Computed values

When PbGe₅ (space group No. 44) is calculated with r²SCAN, the lowest Γ-point phonon frequency excluding acoustic modes (imaginary reported as negative) is 47.70 cm-1.
When AuCaSrSb (space group No. 216) is calculated with r2SCAN+rVV10, the atomic volume is 28.1 Å3/atom.
We ran HSEsol on Co5PtNi2 (space group I4/mmm) and found that its atomic volume is 11.7 Å3/atom.
When Be₂AsN₃ (space group No. 36) (at 10 GPa) is calculated with r²SCAN, the a-axis lattice constant is 8.559 Å, the lattice constant b is 4.932 Å, the c-axis lattice parameter is 4.666 Å, the volumetric mass density is 4.551 g cm⁻³, the average nearest-neighbor distance is 1.723 Å and the average distance from the As site to its 4 nearest neighbors is 1.783 Å.